Calculations on BaAcSn2 in #225 with r2SCAN+rVV10 yield a ΔHf of -0.67 eV atom⁻¹.